Hf5BN4 [I4/m] by r²SCAN -> 5d orbital population per Hf atom (occupied states) 2.5, Hf 5d-band center vs. EF (occupied states) -4.42 eV, 2p orbital population per B atom (occupied states) 2.6, B 2p-band center vs. EF (occupied states) -2.96 eV, 2p orbital population per N atom (occupied states) 4.1, N 2p-band center vs. EF (occupied states) -5.50 eV
Co3FeP4O16 [Pm] by HSE06 -> largest unsigned sphere-projected magnetic moment among iron sites 4.01 μB, largest unsigned sphere-projected magnetic moment among cobalt sites 3.07 μB, largest unsigned sphere-projected magnetic moment among oxygen sites 0.14 μB
Bi2Ba6NF [Fm-3m] by r2SCAN+rVV10 -> Im ε_inter at ħω = 0.5 eV 18, Im ε_inter at ħω = 0.75 eV 15, Im ε_inter at ħω = 1 eV 7.1, Im ε_inter at ħω = 1.25 eV 2.1, Im ε_inter at ħω = 1.5 eV 1.0, Im ε_inter at ħω = 2 eV 1.6
Ga4LaCa [Immm] by r²SCAN -> absorption cross section per unit volume of a small sphere in water from 400 to 700 nm 16 μm²/μm³, absorption cross section per unit volume of a small sphere in water from 700 to 1350 nm 5.3 μm²/μm³
MoWTe4 [P-6m2] by r2SCAN+rVV10 -> enthalpy of formation -0.2 eV/atom
Al2Au2Pr [P4/nmm] by r²SCAN -> CIELAB lightness L* 75, CIELAB a* 6, b* 6, chroma C* 9
scheelite-type europium(II) tungstate by r²SCAN -> E_hull 0.0 meV per atom, E_coh 6.45 eV/atom, crystal density 7.82 g cm⁻³, spin-orbit-corrected formation energy per atom -2.855 eV/atom
Ra2PCl [R-3m] by r2SCAN+rVV10 -> enthalpy of formation -1.9 eV/atom